DFT results

Compound & Symmetry & System & experiment & Method & Remark & Result \\
\hline
NiAuSn$_8$Sb$_{10}$ & Cmmm, No. 65 & - & - & HSE06 & - & density of states N(E) averaged over approximately E$_F$ ± 0.4 eV 0.453 states/eV per atom \\
isokite (CaMgPO$_4$F) & - & neutral F monovacancy (VF), supercell of 32 atoms & - & r2SCAN & - & maximum displacement of a host atom from its unrelaxed position 0.108 Å \\
CrFe$_5$Al$_4$ & P4/mmm, No. 123 & - & - & PBEsol & - & magnetization M 0.13 μB/atom \\
hexagonal HfB$_2$ & - & Li dopant on a Hf site (LiHf), 1 out of 8 & - & HSE06 & - & density of states N(E) averaged over approximately E$_F$ ± 0.4 eV 0.113 states/eV per atom \\
tetragonal SrHfO3 & I4/mcm & - & SrHfO3 (cubic perovskite, Pm-3m): band gap 6.1 eV & HSEsol & - & calculated largest eigenvalue gap in the neighborhood of the Fermi level 5.695 eV; calculated energy of the lowest unoccupied state relative to the highest occupied state 5.695 eV \\
IrNi$_4$(110) surface & I4/m, No. 87 & film 11.9 angstroms in thickness & - & optPBE-vdW & doubtful: it includes the strain energy of another functional's geometry & γ$_{surf}$ 2.38 J/m^2 \\
CaSnTeO$_6$(11$\bar{2}$0) surface & P312, No. 149 & film 5.3 angstroms in thickness & - & HSE06 & - & γ$_{surf}$ 1.32 J/m^2 \\
Sn$_3$Ge$_8$Si & Pmm2, No. 25 & neutral Sn monovacancy (VSn) (next to 2 Si and 2 Sn), pure-element reservoirs, 24-atom supercell & - & N12 & doubtful: it includes the strain energy of another functional's geometry & formation enthalpy 1.62 eV \\
BaFeCuGa5 & C2/m & - & - & PBEsol & - & magnetization M 0.12 μB/atom \\
ZnGaSnSb$_3$ & Imm2, No. 44 & - & - & BEEF-vdW & - & calculated band-gap energy 0.00 eV \\
ordered Zn$_{1.5}$Cd$_{1.5}$BPO$_7$ & P1, No. 1 & - & - & PBEsol & - & V/N 12.0 Å³ per atom \\
AgGa$_2$Al$_5$ & C2/m, No. 12 & - & - & HISS & - & density of states N(E) averaged over approximately E$_F$ ± 0.4 eV 0.283 states/eV per atom \\
WAs2 & C2/m & Ta substituting for W, 25% Ta & - & v2-sregTM & - & density of states N(E) averaged over approximately E$_F$ ± 0.4 eV 0.434 states/eV per atom \\
Ti3Ir2In3 & P-62m & (10-10) surface, 19.0 Å film & - & BEEF-vdW & - & WF 4.29 eV \\
W2Pt3Pd & Pmm2 & (110) surface, 4.5 Å film & - & HSE06 & - & calculated band-gap energy 0.00 eV \\
BaScAu & P4/nmm, No. 129 & Zr dopant on a Sc site (ZrSc), 1 out of 8 & - & HSE06 & doubtful: it includes the strain energy of another functional's geometry & substitution energy 0.50 eV \\